Simulation summary

crystal; symmetry; case; theory; remark; result
cubic SrTiO3; Pm-3m, No. 221; substitutional phosphorus on the titanium site (P(Ti)), chemical potentials referenced to the elemental phases; r2SCAN with HSE06 band edges; not checked against measurements; "formation energy for EF in the middle of the band gap 3.75 eV; defect charge state q (EF at midgap) 1 e"
ZnInGaO4; R3m, No. 160; substitutional lead on the gallium site (Pb(Ga)), chemical potentials referenced to the elemental phases; r2SCAN with HSE06 band edges; not checked against measurements; "formation energy for EF in the middle of the band gap 3.25 eV; defect charge state q (EF at midgap) 1 e"
wurtzite BeO; P63mc, No. 186; lithium interstitial (Li(i)), chemical potentials referenced to the elemental phases; rev-vdW-DF2 with HSE06 band edges; "a lower state may be missing; not checked against measurements"; "formation energy for EF in the middle of the band gap 2.23 eV; defect charge state q (EF at midgap) 1 e"
zincblende GeSi; -; substitutional sodium on the germanium site (Na(Ge)), chemical potentials referenced to the elemental phases; rev-vdW-DF2 with HSE06 band edges; "not converged with the cell's size; not checked against measurements"; "formation energy for EF in the middle of the band gap 3.39 eV; defect charge state q (EF at midgap) -1 e"
sinoite (Si2ON2); -; arsenic interstitial (As(i)), chemical potentials referenced to the elemental phases; HSE06 hybrid DFT; "a lower state may be missing; not checked against measurements"; "formation energy for EF in the middle of the band gap 5.53 eV; defect charge state q (EF at midgap) 1 e; E_f(q = +3, EF = E_VBM) 0.17 eV; E_f(q = +2, EF = E_VBM) 0.57 eV; E_f(q = +1, EF = E_VBM) 2.23 eV; E_f(q = 0, EF = E_VBM) 5.57 eV"
rutile TiO2; -; substitutional germanium on the titanium site (Ge(Ti)), chemical potentials referenced to the elemental phases; HSE06 hybrid DFT; "a hybrid suits this metal reservoir poorly; not checked against measurements"; "formation energy for EF in the middle of the band gap 4.71 eV; defect charge state q (EF at midgap) 0.00 e; E_f(q = +2, EF = E_VBM) 3.96 eV; E_f(q = 0, EF = E_VBM) 4.71 eV"
α-Sb2Te3; -; substitutional germanium on the antimony site (Ge(Sb)), chemical potentials referenced to the elemental phases; r2SCAN+rVV10 with HSE06 band edges; "an unsure finite-size correction; not checked against measurements"; "formation energy for EF in the middle of the band gap 0.01 eV; defect charge state q (EF at midgap) -1 e"
cubic Y2O3; -; substitutional platinum on the yttrium site (Pt(Y)), substitutional on Wyckoff site 24d with 6 oxygen atoms around it at a mean 2.28 Å, each species in equilibrium with its pure element; HSE06 hybrid DFT; "a hybrid suits this metal reservoir poorly; not checked against measurements"; "formation energy for EF in the middle of the band gap 9.53 eV; defect charge state q (EF at midgap) -1 e; E_f(q = +3, EF = E_VBM) 6.22 eV; E_f(q = +2, EF = E_VBM) 6.31 eV; E_f(q = +1, EF = E_VBM) 7.29 eV; E_f(q = 0, EF = E_VBM) 9.82 eV"
zincblende InP; -; aluminum interstitial (Al(i)), chemical potentials referenced to the elemental phases; rev-vdW-DF2 with HSE06 band edges; "a lower state may be missing; not checked against measurements"; "formation energy for EF in the middle of the band gap 1.76 eV; defect charge state q (EF at midgap) 2 e"
3C-SiC; -; substitutional gallium on the silicon site (Ga(Si)), chemical potentials referenced to the elemental phases; rev-vdW-DF2 with HSE06 band edges; not checked against measurements; "formation energy for EF in the middle of the band gap 2.34 eV; defect charge state q (EF at midgap) -1 e"
InAl7N8; Cm; Ge on Al's site, an ordered alloy, on the 4b site with 4 N neighbours at a mean 1.89 Å, with the pure elements as reservoirs; HSE06 hybrid DFT; "a lower state may be missing; not checked against measurements"; "formation energy for EF in the middle of the band gap 2.50 eV; defect charge state q (EF at midgap) 1 e; E_f(q = +1, EF = E_VBM) 0.23 eV"
tetragonal ZrO2; -; substitutional sodium on the zirconium site (Na(Zr)), chemical potentials referenced to the elemental phases; r2SCAN with HSE06 band edges; not checked against measurements; "formation energy for EF in the middle of the band gap 7.05 eV; defect charge state q (EF at midgap) -3 e"